Calculated properties

According to r²SCAN, NbTiSi4 (F222) has a density of states within about 0.4 eV of the Fermi level of 0.259 states/eV per atom.